Simulation summary

orthorhombic ZrSi2 (zirconium disilicide) (No. 63), (010)-plane biaxial strain: +1% / DFT-r2SCAN / longest Si–neighbour distance in the first coordination sphere 2.978 Å / out-of-plane strain normal to (010) -0.786 %